Computed values

ScNi4Be8 [I4/mmm] by DFT (r2SCAN) → density 4.71 g/cm³, energy above competing phases 37 meV/atom, cohesive energy 4.42 eV/atom, states at Fermi level 0.40 per eV per atom
hafnium nickel arsenide HfNi₄As₄ [P2₁/m, No. 11] by r2SCAN+rVV10 → density 9.08 g/cm³, energy above competing phases 25 meV/atom, cohesive energy 4.79 eV/atom, states at Fermi level 0.39 per eV per atom